First-principles data

Crystal & Case & Method & Mean length of the As atom's bonds to the host (in the second atomic layer) [Å] & Mean length of the As atom's bonds to the host (in the third atomic layer (between the dimer rows)) [Å] & Mean length of the As atom's bonds to the host (in the third atomic layer (under a dimer row)) [Å] & Mean length of the As atom's bonds to the host (in the fourth atomic layer (between the dimer rows)) [Å] & Mean length of the As atom's bonds to the host (in the fourth atomic layer (under a dimer row)) [Å] & Mean length of the As atom's bonds to the host (in the sixth atomic layer) [Å] \\
\hline
clean Ge-terminated Si(001)-(2×1) & neutral As atom on Si's site, 2.36 nm² cell & r²SCAN+rVV10 & 2.46 & 2.44 & 2.40 & 2.44 & 2.41 & 2.42 \\